First-principles data

Within HISS, GaP3N6 in P-1, no. 2 is found to have a band gap calculated with HISS of 6.28 eV and a computed smallest vertical gap relative to the band gap Eg, both from HISS of 0.17 eV.

GaB4N5 in I-4m2 was studied in HISS, where its band gap calculated with HISS equals 5.30 eV and its computed smallest vertical gap relative to the band gap Eg, both from HISS equals 0.74 eV.

calcite-type gallium orthoborate was studied in HISS, where its band gap calculated with HISS equals 7.46 eV and its computed smallest vertical gap relative to the band gap Eg, both from HISS equals 0.00 eV.

Within HISS, Cu4Ga3AlSe8 in P-4 is found to have a band gap calculated with HISS of 2.03 eV.